crystal & symmetry & measured & theory & remark & result \\
\hline
La4PTe3 & R-3m & - & r2SCAN+rVV10 & - & resistivity times mean free path along worst axis 38.4 ×10⁻¹⁶ Ω m² \\
Zr8Pd3Cu & P4/mmm & - & r²SCAN & - & volume 19.9 Å³ per atom \\
Ni5RuRh4 & C2/m & - & r²SCAN & - & site moments (Ru) 0.94 μB \\
Sr3Ga2TaO9 & P-3m1 & - & HSE06 & - & theoretical band gap 0.00 eV \\
TbErCu2O4 & P-3m1 & - & r²SCAN & - & distance to the next valence band 0.00 eV \\
Ho5Si3C & P63/mcm & - & r²SCAN & - & colour CIELAB (L*) 73; colour CIELAB (a*) -7; colour CIELAB (b*) 2; colour CIELAB (C*) 7 \\
Sc3InO & Pm-3m & - & r²SCAN & metallic, and in good metals electrons carry most of the heat & electronic thermal conductivity by Wiedemann Franz at 300 K 22 W/(m K); bulk over shear modulus 1.55; longitudinal sound speed 6.23 km/s; transverse sound speed 3.67 km/s; mean sound speed 4.07 km/s; Debye temperature 467 K; minimum lattice thermal conductivity 1.1 W/(m K) \\
CeTeSe & Immm & - & r2SCAN+rVV10 & - & field gradient Vzz (Te) 55.0 ×10²¹ V/m²; field gradient's asymmetry (Te) 0.10; field gradient Vzz (Se) -3.72 ×10²¹ V/m²; field gradient's asymmetry (Se) 0.73 \\
PdAsSe4 & P2/m & - & r2SCAN+rVV10 & - & states at the Fermi level per eV per atom of its element (Pd 4d) 0.37; states at the Fermi level per eV per atom of its element (As 4s) 0.27; states at the Fermi level per eV per atom of its element (As 4p) 0.043; states at the Fermi level per eV per atom of its element (Se 4p) 0.45 \\
Y4ScSe7 & Cm & - & r2SCAN+rVV10 & - & mean Bader basin volume (Y) 15.3 Å³; mean Bader basin volume (Sc) 11.2 Å³; mean Bader basin volume (Se) 32.2 Å³ \\
YPS4 & P21/c & - & r2SCAN+rVV10 & - & mean Bader basin volume (Y) 14.6 Å³; mean Bader basin volume (P) 9.8 Å³; mean Bader basin volume (S) 29.2 Å³ \\
bcc Fe & Im-3m & plasma energy = 3.94 eV (from infrared Drude fit, optical) & r²SCAN & - & plasma frequency 7.01 eV; rms Fermi velocity 5.52 ×10⁵ m/s; resistivity times mean free path 6.55 ×10⁻¹⁶ Ω m²; spin polarisation of current 30 % \\
Sr6MgZn5 & Cmmm & - & r²SCAN & - & unscreened plasma energy of free electrons 4.11 eV; lowest plasmon 9.26 eV; plasmonic quality −ε1/ε2 at 633 nm 0.54; sunlight absorbed by an opaque piece 32 %; daylight through a 10 nm film 38 %; width of hyperbolic range 0.00 eV \\
La4PtPS2 & P2/m & - & r2SCAN+rVV10 & - & interband ε2 (0.5 eV) 38; interband ε2 (0.75 eV) 23; interband ε2 (1 eV) 14; interband ε2 (1.25 eV) 9.1; interband ε2 (1.5 eV) 7.6; interband ε2 (2 eV) 3.1 \\
Po2Se & P63mc & - & r2SCAN+rVV10 & - & energy of formation -0.05 eV per atom \\
Y(TeO3)F & P21/m & - & r2SCAN shifted to the HSE06 gap & - & refractive index at 589 nm (nearly perpendicular to the bc plane) 1.69; refractive index at 589 nm (along b) 1.81; refractive index at 589 nm (at 5° from c) 1.88 \\
Mo4Fe25 & I-43m & - & r²SCAN & - & density 8.25 g/cm³ \\
diaspore (AlO(OH)) & - & - & r2SCAN+SOC & - & r2SCAN gap with the coupling 6.58 eV \\
AlB2-type HoB2 & - & - & r²SCAN & - & colour CIELAB (L*) 65; colour CIELAB (a*) 0.00; colour CIELAB (b*) 7; colour CIELAB (C*) 7 \\
IrPdZn6 & Pmm2 & - & r²SCAN & metallic, and in good metals electrons carry most of the heat & bulk over shear modulus 2.98; longitudinal sound speed 4.43 km/s; transverse sound speed 2.14 km/s; mean sound speed 2.40 km/s; Debye temperature 298 K; minimum lattice thermal conductivity 0.84 W/(m K) \\
CsMn2PuCl8 & R-3 & - & HSE06 & - & theoretical band gap 3.72 eV \\
Ba3Al2Sn4 & C2/m & - & r²SCAN & - & field gradient Vzz (Al) 1.15 ×10²¹ V/m²; field gradient's asymmetry (Al) 0.92; quadrupole coupling size (Al) 4.09 MHz; highest NQR line (Al) 1.10 MHz \\
Ru2B3 & P63/mmc & density = 8.32 g/cm³ (hexagonal, theoretical density) & r²SCAN & - & shear modulus 190 GPa; Young's modulus 475 GPa; Poisson ratio 0.25; density 8.33 g/cm³; hydrostatic bulk modulus 311 GPa; universal anisotropy index 0.39 \\
GdPd2Ga & Pnma & - & r²SCAN & - & mean Bader charge (Gd) 1.61 e; mean Bader charge (Pd) -0.87 e; mean Bader charge (Ga) 0.13 e \\